First-principles data

DFT (PBE) predicts that Cs2Cd3N2Se (space group P6/mmm, No. 191) has a c-axis lattice parameter of 7.072 Å, a ρ of 3.929 g/cm^3 and a ⟨dNN⟩ of 2.652 Å.